{"compound": "chlorine-terminated Si(111) surface", "system": "reaction P(SiH3)3(g) + Cl* → P(SiH3)2* + SiH3Cl(g) (exchange with a surface group; the two bonds swap partners) at a surface Si atom, simulation box cross-sectional area: 1.15 nm2", "method": "rev-vdW-DF2//r2SCAN+rVV10", "remark": "not checked against measurements", "adsorption energy before reaction (negative if bound) [eV]": -0.36, "reaction energy (from the separated reactants to the separated products) [eV]": 0.50, "reaction energy (from the separated reactants to the adsorbed products, before desorption) [eV]": 0.23, "desorption energy of the gaseous product [eV]": 0.27}
{"compound": "α-cristobalite SiO2(101) with single silanols (one OH per surface Si) at 4.9 per nm²", "system": "reaction Ge-O-H* + Hf(NMe2)4 → Ge-O-Hf(NMe2)3* + HNMe2 (next cycle's ligand exchange; following O-H* + GeCl4 → O-GeCl3* + HCl and then O-GeCl3* + H2O → O-GeCl2(OH)* + HCl and then O-GeCl2(OH)* + H2O → O-GeCl(OH)2* + HCl and then O-GeCl(OH)2* + H2O → O-Ge(OH)3* + HCl; the grafted Ge is bonded to one O of the surface), slab model with a 1.63 nm² lateral cell", "method": "r2SCAN+rVV10", "remark": "not checked against measurements", "adsorption energy before reaction (negative if bound) [eV]": -1.55, "reaction energy (from the separated reactants to the separated products, at the best site found) [eV]": -1.51, "reaction energy (from the separated reactants to the adsorbed products, before desorption) [eV]": -1.35}